{"formula": "tetragonal Y₅Sc₄Rh₄ intermetallic", "sg": "I4/m", "case": "(101)-oriented surface, 3.9 Å film", "xc": "DFT-HSE06", "remark": "doubtful: it includes the strain energy of another functional's geometry", "surface energy [J/m2]": 1.06}
{"formula": "tetragonal Fe₃Co₃Pt₂Ni₂ intermetallic", "sg": "P4mm", "case": "(110)-oriented surface, 7.9 Å film", "xc": "DFT-r2SCAN", "surface energy [J/m2]": 2.36}